crystal	symmetry	system	method	wire-grid extinction ratio at 248 nm [dB]	wire-grid transmittance at 248 nm [%]
CuLiO2	P2_1/c, #14	-	Meep, on r²SCAN+U with the gap of HSE06	18.5	47
chalcopyrite InLiTe2	-	gap: HSE06, wavelength: 248, period: 100, width: 30, height: 150	Meep, on r²SCAN with the gap of HSE06	37.5	44
KGaTe2	C2	-	Meep, on r²SCAN+rVV10 with the gap of HSE06	44.7	40
Hf4AsN4Br2	R-3m, #166	gap: HSE06, wavelength: 248, period: 100, width: 27, height: 75	Meep, on r²SCAN+D4	19.8	70
BiLaCa3Te3	P4/mmm, #123	-	Meep, on r²SCAN with the gap of HSE06	38.8	43
Ir3OsBa2B4	P-4m2, #115	-	Meep, on r²SCAN	35.2	44
WTi3O8	P2/m, #10	-	Meep, on r²SCAN+U with the gap of HSE06	29.5	45
Ti3Bi4O12	Aea2, #41	-	Meep, on r²SCAN with the gap of HSE06	14.6	45
Cu2LuLi2Te4	P-3m1, #164	-	Meep, on r²SCAN+D4	41.8	41
Sn3PbTe4	Pm-3m, #221	-	Meep, on r²SCAN+rVV10 with the gap of HSE06	9.9	40
Os2BaP2	I4/mmm, #139	-	Meep, on r²SCAN	29.1	46
Bi6O6TeBr4	I4/mmm, #139	-	Meep, on r²SCAN with the gap of HSE06	57.0	40
Cu2SiSe3	Cc	-	Meep, on r²SCAN with the gap of HSE06	34.6	44
BiAl2S4	P4/nnc	-	Meep, on r²SCAN with the gap of HSE06	29.0	44
V3SbO10	Pc, #7	-	Meep, on r²SCAN+rVV10 with the gap of HSE06	28.0	47
Bi2La3Ca3Te4	P-3m1, #164	-	Meep, on r²SCAN	38.3	43